Computed values

Compound, Symmetry, Case, Theory, Remark, Result
In4O5Te, C2/m, -, r²SCAN, -, density of states within about 0.2 eV of the Fermi level 0.085 states/eV per atom
Pb5ZnSe2Te4, #156, -, PET-OMAD-S (machine-learned potential), -, volume 38.5 Å³ per atom
ScInPbCl6, #149, -, OFR2, doubtful, hole mass (harmonic mean over directions) 1.901 m_e
LuCN2F, #63, -, PBEsol, -, long-wavelength refractive index (mean over directions) 2.084
MgNi2Al, P4/mmm, +2.25% uniaxial strain along [110], HSE12s, -, volume 12.8 Å³ per atom
Sr2AgAuCu2Si4, #21, -, PBEsol, -, density of states within about 0.2 eV of the Fermi level 0.308 states/eV per atom
AgCu2AsS4, #31, -, LDA, doubtful: it includes the strain energy of another functional's geometry, formation energy -0.22 eV per atom
Ti3Mg2, #166, ε_biax = -0.8% in the (0001) plane, LDA+SOC, -, computed band gap 0.00 eV